Simulation summary

r²SCAN run on CsKSiF2Br2Cl2 [F222] finished: average volume per atom = 27.8 Å³ per atom